First-principles data

We ran PBE0-D3(BJ)//ωB97X-D3(BJ) on MoBr(CO)4⁺ formation from gas-phase MoBr2(CO)4 (e⁻ + MoBr2(CO)4 → MoBr(CO)4⁺ + Br + 2e⁻) (remark: not checked against measurements; a ground state's spin is unsure) and found that its reaction threshold energy from thermochemistry at 0 K is 10.51 eV.

When the reaction RuCp2 → C10H9Ru* + H* (by C-H scission; RuCp2 = bis(cyclopentadienyl)ruthenium) at a full inhibitor layer of ethanol (bound by EtOH → C2H5O* + ½ H2; 5.7 per nm²), less one molecule per cell, on bare Ru(0001) (1.57 nm² cell, gas at 10 Pa) is calculated with transition-state theory on optB88-vdW//r2SCAN+rVV10 (remark: not checked against measurements; assumes that the H is carried off; from a constrained structure, not a true saddle; the inhibitors move aside, over an unknown barrier; the top may be a constrained point on the way into the layer; with estimated vibrations), the log10(net TOF / s⁻¹) at 150 °C, without competing reactions is 1.9, the log10(net TOF / s⁻¹) at 250 °C, without competing reactions is 1.4 and the log10(net TOF / s⁻¹) at 350 °C, without competing reactions is 1.1.

When CH2C(N)CHO(a) → CH2C(N)CO(a) + H(a) on the Cu(111) facet is calculated with r2SCAN+rVV10//rev-vdW-DF2 (remark: not checked against measurements), the ΔE of reaction with adsorbates at infinite separation is 0.87 eV.

We ran RPBE ΔSCF on r2SCAN+rVV10 geometries on an O atom (bonded to C, and to 3 Co of the surface) of intact adsorbed MeCHO on bare Co(0001) (coverage 1.19 per nm²) and found that its O 1s core-level binding energy (CLBE, Fermi-level reference, aligned to one measured peak) is 531.44 eV.

When the formation of neutral [Al(C6H5O7)(H2O)3] and H⁺ from the [Al(C6H6O7)(H2O)3]⁺ cation in water (ligand, in any protonation state: citrate) is calculated with PBE0-D3(BJ)/SMD//B3LYP-D4 with no outer waters and a literature proton hydration energy (remark: the same calculation in ωB97M-V/SMD missed its lab check; the method's mean absolute error on like measurements is 4.1 log units), the −log Ka at 25 °C is 0.3.

When an In atom (bonded to 6 O; to 5 O without the defect; 2.95 Å from the defect) at interstitial H (charge -1; as a hydroxyl; nearest metals Zn at 2.5 Å, Zn at 2.5 Å, Ga at 2.7 Å, In at 2.9 Å and Ga at 3.0 Å) in InGaZnO4 (amorphous) is calculated with r2SCAN (remark: not checked against measurements; a learned potential made the glass; it may ionize in a larger cell; metals trap two of the electrons, and in HSE06 such forms are almost never as stable as charge +1; without the cell's charged background, about 0.2 eV higher per unit of positive charge; with the core hole its sign may differ), the initial-state In 1s core-level binding energy shift relative to the In average in the defect-free film is 0.13 eV and the initial-state contribution to the In 1s binding energy shift, referenced to the same atom with no defect present is -0.21 eV.

When Ru migration by the vacancy mechanism in Ir [Fm-3m] (on Ir's site, paired with a vacancy of Ir) is calculated with r2SCAN (remark: this method missed its lab check on differences between solutes), the Ea for diffusion, equilibrium cv is 4.38 eV and the activation energy of diffusion at a fixed vacancy concentration is 2.73 eV.

We ran rev-vdW-DF2 on the band of the skeletal bend at Al bonded to six O (mixed with the Hf-O stretch of O bonded to three Al and Hf; antisymmetric Al-O stretch of O bonded to three Al and Hf; one mode per cell) at the reacting site after the step HfCl4 → HfCl3* + Cl* on (0001)-oriented α-Al2O3 with a bare surface (simulation cell of 1.4 nm²) (remark: not checked against measurements; the product may have lower forms) and found that its surface-normal component of the infrared intensity per cell is 66 km/mol.

We ran r2SCAN with HSE06 band edges on carbon substituting for oxygen in zircon-type hafnium silicate (dopant-favourable growth limit, (Δμ_C, Δμ_O) = (0, -4.36) eV with respect to the elements) (remark: not checked against measurements) and found that its formation energy at the VBM for charge state +2 is -0.33 eV, its formation energy at the VBM for charge state +1 is 2.76 eV, its formation energy at the VBM for charge state 0 is 4.62 eV, its formation energy at the VBM for charge state -1 is 8.20 eV, its formation energy at the VBM for charge state -2 is 12.86 eV and its formation energy (EF = Eg/2) is 4.58 eV.

When an O atom (bonded to 1 In and 2 Ga; 3.66 Å from the defect) at interstitial H (charge +1; as a hydroxyl; nearest metals In at 2.6 Å, In at 2.7 Å, Ga at 2.8 Å, In at 2.8 Å and Ga at 2.9 Å) in a-InGaO (In:Ga = 1:1) is calculated with r2SCAN (remark: such values missed their lab check; a learned potential made the glass), the ¹⁷O quadrupole coupling constant (C_Q) is 5.85 MHz and the asymmetry parameter of the nuclear quadrupole interaction is 0.25.

We ran r2SCAN on an O atom (bonded to 3 In and 1 Zn; 3.32 Å from the defect) at an O vacancy holding one H (charge -1; as H on metal; the missing O was bonded to 2 In, 1 Ga and 1 Zn; nearest metals In at 1.8 Å, In at 1.9 Å, In at 2.7 Å, In at 3.3 Å and Ga at 3.6 Å) in amorphous 5:1:3 indium-gallium-zinc oxide (remark: not checked against measurements; a learned potential made the glass; it may ionize in a larger cell; metals trap two of the electrons, and in HSE06 such forms are almost never as stable as charge +1; without the cell's charged background, about 0.2 eV higher per unit of positive charge; with the core hole its sign may differ) and found that its initial-state O 1s core-level binding energy shift relative to the O average in the defect-free film is -0.02 eV and its initial-state contribution to the O 1s binding energy shift, referenced to the same atom with no defect present is -0.11 eV.

When gaseous SnCl2(NHMe2) (name: dichloro(dimethylamine)tin) is calculated with ωB97M-V without VV10//ωB97X-D3(BJ), the μ is 6.01 D.

When Ti2SnC MAX phase [P63/mmc] (r2SCAN structure) is calculated with LAK, the resistivity–mean free path product for transport along a, constant-λ approximation is 10.3 ×10⁻¹⁶ Ω m², the resistivity–mean free path product for transport along c, constant-λ approximation is 26.8 ×10⁻¹⁶ Ω m² and the ratio λ/⟨σ⟩ of mean free path to direction-averaged conductivity (constant λ) is 13.0 ×10⁻¹⁶ Ω m².

We ran r2SCAN on an O atom (bonded to 3 In; 2.77 Å from the defect) at an O vacancy holding one H (charge +1; as H on metal; the missing O was bonded to 2 In, 1 Ga and 1 Zn; nearest metals Ga at 1.9 Å, In at 2.4 Å, In at 2.5 Å, Zn at 2.6 Å and In at 3.4 Å) in amorphous 3:1:1 indium-gallium-zinc oxide (remark: not checked against measurements; a learned potential made the glass; without the cell's charged background, about 0.2 eV higher per unit of positive charge; with the core hole its sign may differ) and found that its initial-state O 1s core-level binding energy shift relative to the O average in the defect-free film is -0.09 eV and its initial-state contribution to the O 1s binding energy shift, referenced to the same atom with no defect present is 0.15 eV.

We ran r2SCAN-D4//ωB97X-D3(BJ) on dissociative ionization of gaseous TeO2F into TeOF + O⁺ + 2 e⁻ by electron impact (remark: not checked against measurements) and found that its reaction threshold energy from thermochemistry at 0 K is 16.36 eV.

When substitutional S on the Al sublattice at the Σ5 (310)/[001] STGB in θ-CuAl2 (Γ = 1/0.91 atoms/nm²) is calculated with r2SCAN (remark: not checked against measurements), the Rice-Wang change in work of separation per solute atom, solute left in its as-cleaved position (negative if embrittling) is -0.66 eV, the change in the Griffith work of interfacial separation due to the solute (solute left at the site where cleavage finds it) is -0.12 J/m2 and the as-cleaved fracture-surface segregation energy relative to substitutional solute in bulk CuAl2 (negative = attractive) is -1.68 eV.

We ran r2SCAN with HSE06 band edges on titanium in an interstitial position in cuprite cuprous oxide (growth conditions chosen to minimise the dopant's formation energy, Ti chemical potential -6.86 eV referenced to the element) (remark: a lower state may be missing; not checked against measurements) and found that its formation energy at the VBM for charge state +2 is 5.30 eV and its formation energy (EF = Eg/2) is 7.33 eV.

We ran harmonic transition-state theory on optB88-vdW//rev-vdW-DF2 on the reaction MoF6* → MoF5* + F* on Si-terminated tetragonal MoSi2(112) precovered with 16.9 Si per nm² (1.24 nm² cell) (remark: the same calculation in rev-vdW-DF2 missed its lab check on clean surfaces' barriers; the layer rearranges into a lower form than its reference; the layer has a lower arrangement that the search missed; the surface itself rearranges; counts from the reactant's rearranged layer; only an estimate, as no saddle converged; further bonds break past the saddle) and found that its 200 °C forward rate constant, log10(k/s⁻¹) is 12.2, its 300 °C forward rate constant, log10(k/s⁻¹) is 12.3 and its 400 °C forward rate constant, log10(k/s⁻¹) is 12.4.

We ran r2SCAN on HSE06 geometries on arsenic substituting for oxygen in monoclinic gallium oxide (charge +2, spin 1/2, on the O site with 3 Ga at a mean 1.91 Å, about C1 symmetry, nucleus: O with 1 As at 1.83 Å and 2 Ga at 1.93 to 2.13 Å, 1.83 Å from the atom with the most spin) (remark: this charge is never the stable one) and found that its oxygen-17 quadrupole coupling constant (QCC) is -6.43 MHz and its Voronoi atomic spin population ρ is 0.055 electrons.

When the gas-phase dissociative ionization e⁻ + dmae → (CH3)2NCH2CHO + H⁺ + 2 e⁻ (parent molecule: 2-dimethylaminoethoxyl radical) is calculated with ωB97M-V//ωB97X-D3(BJ) (remark: not checked against measurements), the reaction threshold energy from thermochemistry at 0 K is 14.22 eV.

We ran r2SCAN+rVV10 on single Au atom on freestanding pristine monolayer PtSe2 in the 1T phase (as adsorbed) (remark: this method missed its lab check) and found that its atom–sheet distance, measured from the sheet's mid-plane is 3.02 Å.

We ran ωB97M-V/SMD//B3LYP-D4 on the aqueous cleavage of the Si-O bond of Si(OH)3-OH by NH2OH (by its O) (with 3 extra explicit water molecules and 1 M etchant, via an associative route) (remark: this method missed its lab check) and found that its E_elec(PC) rel. to isolated reactants is -33.4 kJ mol⁻¹.

We ran r2SCAN+rVV10 on atomic H adsorbed on Si(110), with one H on each top Si atom (adsorbate surface density 0.80 × 10¹⁸ m⁻²) (remark: not checked against measurements; at best metastable, as a reacted form is lower in r2SCAN+rVV10; a bond of the surface opens) and found that its ΔE_ads (negative means binding) is -0.95 eV and its adsorption energy referenced to half a gas-phase H2 molecule is 1.38 eV.

We ran r2SCAN on interstitial B in an amorphous Al2O3 stack with Mo(110) electrodes on both sides and 6.2 extra O per nm² (1.2 angstrom from the electrode's outer atomic plane at interface no. 1, 8.9×10¹³ per square centimetre) (remark: one site in one model) and found that its defect-induced gain in Bader electrons of the electrode is 0.26, its shortest bond length of the B atom, to O is 1.37 Å and its atoms-in-molecules (AIM) net charge on the boron atom is 0.36 e.